DFT results

H<sub>3</sub>O⁺-driven hydrolytic Si–C bond breaking in aqueous solution for SiF<sub>3</sub>–CH<sub>2</sub>F, a cluster model of an unexposed or plasma-treated low-k film (3 further explicit waters, etchant at 1 mol/L, associative path) was studied in PBE0-D3(BJ)/SMD//B3LYP-D4 (remark: this method missed its lab check; probably too high, as the hydronium must stay beside the bond), where its ΔG of the reactant complex vs. separated reactants (25 °C) equals 37.0 kJ/mol, its Gibbs free energy of the first intermediate (adduct) relative to the separated reactants at 25 °C equals 45.5 kJ/mol, its free energy at 25 °C of the second activated complex (2 hydrogen transfers) relative to the sum of the individual reactant free energies equals 51.8 kJ/mol, its ΔG of the second intermediate vs. separated reactants (adduct, 25 °C) equals 51.5 kJ/mol, its Gibbs energy of the third transition state relative to the separated reactants (Si-O forms, Si-C breaks and H transfer, 25 °C) equals 164.2 kJ/mol and its ΔG of the product complex vs. separated reactants (25 °C) equals -64.2 kJ/mol.

the wet-etch step in which aqueous HF<sub>2</sub>⁻ with NH<sub>4</sub>⁺ cleaves the Ge-Ge bond of GeH<sub>2</sub>(OH)-GeH<sub>3</sub> (cluster model of Ge) (3 further explicit waters, etchant at 1 mol/L, its parts already together, direct path with no adduct) was studied in ωB97M-V/C-PCM//B3LYP-D4 (remark: this method missed its lab check), where its ΔG of the reactant complex vs. separated reactants (25 °C) equals 28.6 kJ/mol, its Gibbs free energy of TS1 relative to the separated reactants (Ge-F formation, Ge-Ge cleavage, 2 H transfers) at 25 °C equals 134.4 kJ/mol, its ΔG(INT) relative to isolated reactants (bond cleaved, new group on central atom, T = 25 °C) equals 124.5 kJ/mol, its TS2 free energy referenced to the free reactants (H-transfer step, T = 25 °C) equals 127.2 kJ/mol and its ΔG of the product complex vs. separated reactants (25 °C) equals -5.7 kJ/mol.

the H3PO4-facilitated splitting of the Si–N linkage of SiF3-NHSi(OH)3 (a molecular model of silicon nitride) by water in aqueous media (explicit solvation by 3 further H2O, 1 mol dm⁻³ etchant, by an associative mechanism) was studied in ωB97M-V/C-PCM//B3LYP-D4 (remark: this method missed its lab check), where its ΔG of the reactant complex vs. separated reactants (25 °C) equals 19.4 kJ/mol, its first transition-state free energy referenced to the reactants at infinite separation (silicon–oxygen bond formation, 25 °C) equals 34.2 kJ/mol, its Gibbs free energy of the first intermediate (adduct) relative to the separated reactants at 25 °C equals 15.1 kJ/mol, its TS2 free energy referenced to the free reactants (H-transfer step, T = 25 °C) equals 34.7 kJ/mol, its ΔG of the second intermediate vs. separated reactants (adduct, 25 °C) equals -9.9 kJ/mol and its ΔG(TS3, Si–O formation) vs. separated reactants at 25 °C equals 9.1 kJ/mol.

the H2F3⁻-induced splitting of the Si–N bond of the water-solvated silicon nitride cluster Si(OH)3-NHSi(OH)3 (explicit solvation by 3 further H2O, 1 mol dm⁻³ etchant, by an associative mechanism) was studied in LC-ωPBE-D3(BJ)/SMD//B3LYP-D4 (remark: this method missed its lab check), where its ΔG of the reactant complex vs. separated reactants (25 °C) equals 9.6 kJ/mol, its Gibbs free energy of the first transition state (Si-F bond formation and H transfer) relative to the separated reactants at 25 °C equals 44.8 kJ/mol, its ΔG(separated reactants → intermediate adduct) at 25 °C equals -11.4 kJ/mol, its free energy of the second transition state (Si–N bond breaking and hydrogen transfer) with respect to the isolated reactants at 25 °C equals 12.2 kJ/mol and its ΔG of the product complex vs. separated reactants (25 °C) equals -47.2 kJ/mol.

Within PBE0-D3(BJ)/SMD//B3LYP-D4, the aqueous oxidation of the Si-H bond of Si-H on the dimer of a nine-atom cage cut from Si(100) and capped with H (a cluster model of silicon) by H2O2 with HF (3 further explicit waters, etchant at 1 mol/L, its parts already together, one-step oxidation) (remark: this method missed its lab check) is found to have a ΔG of the reactant complex vs. separated reactants (25 °C) of 19.8 kJ/mol, a free energy barrier from the separated reactants at 25 °C for forming Si–O and H–O bonds and breaking Si–H and O–O bonds with transfer of 4 H of 125.2 kJ/mol and a ΔG of the product complex vs. separated reactants (25 °C) of -383.8 kJ/mol.

Si–Si scission by aqueous N(CH<sub>3</sub>)<sub>4</sub>⁺/OH⁻ in SiH(SiH<sub>3</sub>)F-SiH<sub>3</sub> (Si cluster model) (3 further explicit waters, etchant at 1 mol/L, its parts already together, associative path) was studied in PBE0-D3(BJ)/SMD//B3LYP-D4 (remark: this method missed its lab check), where its ΔG of the reactant complex vs. separated reactants (25 °C) equals 30.5 kJ/mol, its ΔG(separated reactants → intermediate adduct) at 25 °C equals -17.5 kJ/mol, its ΔG‡ measured from the separated reactants at 25 °C (TS2: Si–Si scission and H transfer) equals 13.3 kJ/mol and its ΔG of the product complex vs. separated reactants (25 °C) equals -98.8 kJ/mol.

Si-N bond cleavage in Si(NH<sub>2</sub>)<sub>2</sub>F-N(SiH<sub>3</sub>)<sub>2</sub> (silicon nitride cluster model) by HO<sub>2</sub>⁻ in water, O-O bond of HO<sub>2</sub>⁻ retained (3 further explicit waters, etchant at 1 mol/L, associative path) was studied in PBE0-D3(BJ)/SMD//B3LYP-D4 (remark: this method missed its lab check), where its ΔG of the reactant complex vs. separated reactants (25 °C) equals 12.5 kJ/mol, its Gibbs free energy of the first transition state (Si-O bond formation and H transfer) relative to the separated reactants at 25 °C equals 40.3 kJ/mol, its Gibbs free energy of the first intermediate (adduct) relative to the separated reactants at 25 °C equals -7.9 kJ/mol, its TS2 free energy referenced to the free reactants (H-transfer step, T = 25 °C) equals -1.1 kJ/mol, its ΔG of the second intermediate vs. separated reactants (adduct, 25 °C) equals -6.0 kJ/mol and its ΔG(separated reactants → TS3, 25 °C) for Si–O formation coupled with 2 H transfers equals 36.0 kJ/mol.

Within LC-ωPBE-D3(BJ)/SMD//B3LYP-D4, the cleavage of the Si–Si bond in the Si cluster model SiH(SiH<sub>3</sub>)<sub>2</sub>-SiH<sub>3</sub> by HF in water (no further explicit waters, etchant at 1 mol/L, direct path with no adduct) (remark: this method missed its lab check) is found to have a ΔG of the reactant complex vs. separated reactants (25 °C) of 17.7 kJ/mol, a ΔG(TS) relative to separated reactants (Si–F formation, Si–Si scission, H transfer, 25 °C) of 192.4 kJ/mol and a ΔG of the product complex vs. separated reactants (25 °C) of -53.1 kJ/mol.

the aqueous cleavage of the Al-O bond of AlF2(H2O)-OAl(OH)2(H2O) (a cluster model of Al2O3) by HF (3 further explicit waters, etchant at 1 mol/L, a path on which the metal first binds the new group) was studied in LC-ωPBE-D3(BJ)/SMD//B3LYP-D4 (remark: this method missed its lab check; includes the metal's uptake of water; the metal may hold too few waters; forms with a further bridge, which can be much lower, were left out), where its ΔG of the reactant complex vs. separated reactants (25 °C) equals -36.0 kJ/mol, its first transition-state free energy referenced to the reactants at infinite separation (aluminum–fluorine bond formation, 25 °C) equals -5.2 kJ/mol, its Gibbs free energy of the intermediate (bond intact, new non-water ligand on the metal) relative to the separated reactants at 25 °C equals -51.6 kJ/mol, its Gibbs free energy change ΔG on going from the separated reactants to the second TS (Al–O scission) at 25 °C equals -13.6 kJ/mol and its ΔG of the product complex vs. separated reactants (25 °C) equals -36.6 kJ/mol.

Within PBE0-D3(BJ)/SMD//B3LYP-D4, the aqueous cleavage of the Si-H bond of SiH(NH2)2-H (a cluster model of hydrogen-rich nitride or polysilazane) by OH⁻ (3 further explicit waters, etchant at 1 mol/L, associative path) (remark: this method missed its lab check) is found to have a ΔG of the reactant complex vs. separated reactants (25 °C) of 30.4 kJ/mol, a Gibbs free energy of the first transition state (Si-O bond formation and H transfer) relative to the separated reactants at 25 °C of 55.6 kJ/mol, a Gibbs free energy of the first intermediate (adduct) relative to the separated reactants at 25 °C of 23.3 kJ/mol, a Gibbs free energy change ΔG on going from the separated reactants to the second TS (Si–H scission) at 25 °C of 50.3 kJ/mol, a G(INT2) − G(separated reactants) at 25 °C (bond broken, new group on the center) of 7.0 kJ/mol and a Gibbs free energy change at 25 °C from the isolated reactants to the third transition state (transfer of hydrogen) of 16.1 kJ/mol.

Within ωB97M-V/C-PCM//B3LYP-D4, aqueous-phase scission of the titanium–oxygen bond in Ti(OH)<sub>3</sub>-OTi(OH)<sub>3</sub> (a molecular model for TiO<sub>2</sub>) by H<sub>2</sub>O<sub>2</sub> (whose oxygen–oxygen bond stays intact) (3 further explicit waters, etchant at 1 mol/L, a path on which the metal first binds the new group) (remark: this method missed its lab check; includes the metal's uptake of water; the metal may hold too few waters; forms with a further bridge, which can be much lower, were left out) is found to have a ΔG of the reactant complex vs. separated reactants (25 °C) of -6.1 kJ/mol, a first transition-state free energy referenced to the reactants at infinite separation (titanium–oxygen bond formation, 25 °C) of -6.5 kJ/mol, a free-energy difference at 25 °C (first intermediate, with the bond intact and a non-water entering group attached to the metal, minus separated reactants) of -14.5 kJ/mol, a TS2 free energy referenced to the free reactants (H-transfer step, T = 25 °C) of -3.0 kJ/mol, a G<sub>rel</sub> of intermediate 2 after coordination of a new non-water ligand to the metal and before bond cleavage (25 °C, reference: separated reactants) of -30.2 kJ/mol and a Gibbs free energy change at 25 °C from the isolated reactants to the third transition state (transfer of hydrogen) of -28.1 kJ/mol.

Within ωB97M-V/C-PCM//B3LYP-D4, F⁻-mediated splitting of Si(GeH<sub>3</sub>)(OH)<sub>2</sub>-GeH<sub>3</sub> (SiGe model cluster) at its Si–Ge bond under aqueous conditions (no further explicit waters, etchant at 1 mol/L, associative path) (remark: this method missed its lab check; with so few waters the separated reactants lie too high, so the etchant seems too reactive) is found to have a ΔG of the reactant complex vs. separated reactants (25 °C) of -40.8 kJ/mol, a first transition-state free energy referenced to the reactants at infinite separation (silicon–fluorine bond formation, 25 °C) of -24.4 kJ/mol, a Gibbs free energy of the first intermediate (adduct) relative to the separated reactants at 25 °C of -63.5 kJ/mol, a G(INT2) − G(separated reactants) at 25 °C (bond broken, new group on the center) of -80.2 kJ/mol, a Gibbs free energy change at 25 °C from the isolated reactants to the third transition state (transfer of hydrogen) of -62.1 kJ/mol and a ΔG of the product complex vs. separated reactants (25 °C) of -115.4 kJ/mol.

Within ωB97M-V/C-PCM//B3LYP-D4, the aqueous cleavage of the Si-Si bond of SiH2-SiH2 in the ring SiH2(SiH2)5 (a cluster model of amorphous silicon) by HF (3 further explicit waters, etchant at 1 mol/L, associative path) (remark: this method missed its lab check) is found to have a ΔG of the reactant complex vs. separated reactants (25 °C) of 35.6 kJ/mol, a ΔG(separated reactants → intermediate adduct) at 25 °C of 99.1 kJ/mol, a ΔG‡ measured from the separated reactants at 25 °C (TS2: Si–Si scission and H transfer) of 110.5 kJ/mol and a ΔG of the product complex vs. separated reactants (25 °C) of -41.8 kJ/mol.

Within ωB97M-V/SMD//B3LYP-D4, the aqueous cleavage of the Si-H bond of SiH(CH3)2-H (a cluster model of hydrogen-rich SiC or SiCO) by HF (3 further explicit waters, etchant at 1 mol/L, direct path with no adduct) (remark: this method missed its lab check) is found to have a ΔG of the reactant complex vs. separated reactants (25 °C) of 31.4 kJ/mol, an activation free energy ΔG‡ for Si–H scission with Si–F bond formation and 4 H transfers at 25 °C (referenced to infinitely separated reactants) of 107.1 kJ/mol and a ΔG of the product complex vs. separated reactants (25 °C) of -65.4 kJ/mol.

the reaction SiH(OSiH<sub>3</sub>)<sub>2</sub>-SiH<sub>3</sub> + NH<sub>2</sub>O⁻ (Si-Si cleavage, aqueous, Si native oxide cluster model) (3 further explicit waters, etchant at 1 mol/L, associative path) was studied in r2SCAN-D4/SMD//B3LYP-D4 (remark: this method missed its lab check), where its ΔG of the reactant complex vs. separated reactants (25 °C) equals 26.6 kJ/mol, its Gibbs free energy of the first intermediate (adduct) relative to the separated reactants at 25 °C equals -17.6 kJ/mol, its ΔG<sub>TS2</sub> (Si-Si breaking, T = 25 °C, relative to the free reactants) equals 13.3 kJ/mol, its G(INT2) − G(separated reactants) at 25 °C (bond broken, new group on the center) equals 0.4 kJ/mol, its Gibbs free energy change at 25 °C from the isolated reactants to the third transition state (transfer of hydrogen) equals 7.9 kJ/mol and its ΔG of the product complex vs. separated reactants (25 °C) equals -113.9 kJ/mol.

the aqueous cleavage of the Si-O bond of Si(OH)3-OSi(OH)2F (a cluster model of SiO2) by water (3 further explicit waters, in pure water, associative path) was studied in r2SCAN-D4/SMD//B3LYP-D4 (remark: this method missed its lab check), where its ΔG of the reactant complex vs. separated reactants (25 °C) equals -9.8 kJ/mol, its first transition-state free energy referenced to the reactants at infinite separation (silicon–oxygen bond formation, 25 °C) equals 44.8 kJ/mol, its Gibbs free energy of the first intermediate (adduct) relative to the separated reactants at 25 °C equals 43.0 kJ/mol, its ΔG of the second intermediate vs. separated reactants (adduct, 25 °C) equals 63.2 kJ/mol and its ΔG of the product complex vs. separated reactants (25 °C) equals 6.1 kJ/mol.

the aqueous cleavage of the Si-N bond of SiF3-NHSiH3 (a cluster model of silicon nitride) by OH⁻ (4 further explicit waters, etchant at 1 mol/L, associative path) was studied in r2SCAN-D4/SMD//B3LYP-D4 (remark: this method missed its lab check), where its ΔG of the reactant complex vs. separated reactants (25 °C) equals 3.8 kJ/mol, its Gibbs free energy of the first intermediate (adduct) relative to the separated reactants at 25 °C equals -71.5 kJ/mol, its TS2 free energy referenced to the free reactants (H-transfer step, T = 25 °C) equals -26.0 kJ/mol, its ΔG of the second intermediate vs. separated reactants (adduct, 25 °C) equals -30.0 kJ/mol, its relative free energy ΔG of the adduct INT3 at 25 °C with the separated reactants as reference equals -40.5 kJ/mol and its ΔG of the product complex vs. separated reactants (25 °C) equals -95.3 kJ/mol.

Within ωB97M-V/SMD//B3LYP-D4, the aqueous cleavage of the Si-Si bond of SiH(SiH3)2-SiH3 (a cluster model of silicon) by HF with acetic acid (3 further explicit waters, etchant at 1 mol/L, its parts already together, associative path) (remark: this method missed its lab check) is found to have a ΔG of the reactant complex vs. separated reactants (25 °C) of 23.1 kJ/mol.

Within r2SCAN-D4/SMD//B3LYP-D4, the aqueous oxidation of the Ge-H bond of GeH3-H by H2SO5 (3 further explicit waters, etchant at 1 mol/L, its parts already together, one-step oxidation) (remark: this method missed its lab check) is found to have a ΔG of the reactant complex vs. separated reactants (25 °C) of 28.2 kJ/mol, a Gibbs energy barrier ΔG‡ from separated reactants, new Ge-O and H-O bonds, cleaved Ge-H and O-O bonds and H transfer, 25 °C of 65.8 kJ/mol and a ΔG of the product complex vs. separated reactants (25 °C) of -358.8 kJ/mol.

Within ωB97M-V/C-PCM//B3LYP-D4, Al–O bond cleavage in AlF<sub>2</sub>(H<sub>2</sub>O)-OAl(OH)<sub>2</sub>(H<sub>2</sub>O) (a cluster model of Al<sub>2</sub>O<sub>3</sub>) by HF together with H<sub>3</sub>O⁺ in aqueous solution (3 further explicit waters, etchant at 1 mol/L, its parts already together, a path on which the metal first binds the new group) (remark: this method missed its lab check; includes the metal's uptake of water; the metal may hold too few waters; forms with a further bridge, which can be much lower, were left out) is found to have a ΔG of the reactant complex vs. separated reactants (25 °C) of -89.3 kJ/mol, a first transition-state free energy referenced to the reactants at infinite separation (aluminum–fluorine bond formation, 25 °C) of -63.2 kJ/mol, a Gibbs free energy of the intermediate (bond intact, new non-water ligand on the metal) relative to the separated reactants at 25 °C of -124.2 kJ/mol, a Gibbs free energy change ΔG on going from the separated reactants to the second TS (Al–O scission) at 25 °C of -80.2 kJ/mol and a ΔG of the product complex vs. separated reactants (25 °C) of -84.0 kJ/mol.

the aqueous cleavage of the Si-Si bond of Si(SiH3)F2-SiH3 (a cluster model of silicon) by OH⁻ (2 further explicit waters, etchant at 1 mol/L, associative path) was studied in ωB97M-V/C-PCM//B3LYP-D4 (remark: this method missed its lab check), where its ΔG of the reactant complex vs. separated reactants (25 °C) equals 40.5 kJ/mol, its Gibbs free energy of the first intermediate (adduct) relative to the separated reactants at 25 °C equals -77.8 kJ/mol, its ΔG<sub>TS2</sub> (Si-Si breaking, T = 25 °C, relative to the free reactants) equals -38.5 kJ/mol, its G(INT2) − G(separated reactants) at 25 °C (bond broken, new group on the center) equals -50.2 kJ/mol, its Gibbs free energy change at 25 °C from the isolated reactants to the third transition state (transfer of hydrogen) equals -45.0 kJ/mol and its ΔG of the product complex vs. separated reactants (25 °C) equals -191.9 kJ/mol.

the wet-etch step in which H<sub>3</sub>PO<sub>4</sub> in water breaks the Sn-O bond of the SnO<sub>2</sub> cluster model Sn(OH)<sub>3</sub>-OSn(OH)<sub>3</sub> (4 further explicit waters, etchant at 1 mol/L, a path on which the metal first binds the new group) was studied in LC-ωPBE-D3(BJ)/SMD//B3LYP-D4 (remark: this method missed its lab check; includes the metal's uptake of water; the metal may hold too few waters; forms with a further bridge, which can be much lower, were left out), where its ΔG of the reactant complex vs. separated reactants (25 °C) equals -108.3 kJ/mol, its first transition-state free energy referenced to the reactants at infinite separation (tin–oxygen bond formation, 25 °C) equals -79.9 kJ/mol, its Gibbs free energy of the intermediate (bond intact, new non-water ligand on the metal) relative to the separated reactants at 25 °C equals -123.7 kJ/mol and its ΔG of the product complex vs. separated reactants (25 °C) equals -96.2 kJ/mol.

the cleavage by HF<sub>2</sub>⁻ with NH<sub>4</sub>⁺ of the Si–O bond of Si(NH<sub>2</sub>)(OH)<sub>2</sub>–OSiH<sub>3</sub>, a silicon oxynitride cluster, in aqueous medium (3 further explicit waters, etchant at 1 mol/L, its parts already together, associative path) was studied in ωB97M-V/C-PCM//B3LYP-D4 (remark: this method missed its lab check), where its ΔG of the reactant complex vs. separated reactants (25 °C) equals 9.7 kJ/mol, its first transition-state free energy referenced to the reactants at infinite separation (silicon–fluorine bond formation, 25 °C) equals 28.5 kJ/mol, its Gibbs free energy of the first intermediate (adduct) relative to the separated reactants at 25 °C equals -26.8 kJ/mol, its G<sub>rel</sub>(TS2) at 25 °C (Si–F bond making, isolated reactants = 0) equals 19.2 kJ/mol, its ΔG of the second intermediate vs. separated reactants (adduct, 25 °C) equals -23.9 kJ/mol and its relative Gibbs energy of TS3 (Si-O scission, 25 °C, separated reactants = 0) equals 34.5 kJ/mol.

Ge-Si bond oxidation in an aqueous medium with HO<sub>2</sub>⁻ as the oxidant (SiGe represented by a Ge(OH)F<sub>2</sub>-SiH<sub>3</sub> cluster) (3 further explicit waters, etchant at 1 mol/L, multistep oxidation) was studied in ωB97M-V/C-PCM//B3LYP-D4 (remark: this method missed its lab check), where its ΔG of the reactant complex vs. separated reactants (25 °C) equals -24.9 kJ/mol, its ΔG(separated reactants → TS1) for Ge-O formation with 2 H transfers at 25 °C equals 5.6 kJ/mol, its Gibbs free energy of the first intermediate (adduct) relative to the separated reactants at 25 °C equals -2.1 kJ/mol, its ΔG(INT2) vs. separated reactants (bond broken, site left vacant, 25 °C) equals -124.7 kJ/mol, its Gibbs energy of the third transition state relative to the separated reactants (2 Ge-O bonds form and O-O breaks, 25 °C) equals -54.1 kJ/mol and its ΔG of the product complex vs. separated reactants (25 °C) equals -520.2 kJ/mol.